monoclinic HfO2 (space group P2_1/c), magnesium atom occupying a hafnium lattice site complexed with a scandium atom occupying a hafnium lattice site, charge 0, spin 1/2, about C1 symmetry, nucleus: Hf with 7 O at 2.05 to 2.31 Å, 3.12 Å from the atom with the most spin by PBEsol on HSE06 geometries (remark: the isotropic part lacks core polarization) → isotropic ¹⁷⁷Hf hyperfine coupling a -7.46 MHz, axial ¹⁷⁷Hf hyperfine coupling b (A∥ = a + 2b) 0.28 MHz